Calculated properties

SnCdSe₂ (space group P6₃mc) | rev-vdW-DF2 (remark: without LO-TO splitting) | ω_max(Γ) 197 cm-1
Na2LiTlI4 (space group Cmmm), -0.5% biaxial strain in the (010) plane | DFT-r2SCAN (remark: without LO-TO splitting) | ω_max(Γ) 194 cm-1
YTeH (space group P6₃/mmc) | optPBE-vdW (remark: without LO-TO splitting) | ω_max(Γ) 902 cm-1
K₄SeSO₆ (space group P3m1) | r²SCAN+D3(BJ) (remark: without LO-TO splitting) | ω_max(Γ) 970 cm-1